First-principles data

1. wurtzite BeTe, carriers: holes: PBEsol, with HSE06's band energies acoustic-phonon share of the inverse hole mobility 1/μh (nearest 5%) 20 %, hole DOS effective mass from the HSE06 band structure 0.38 m_0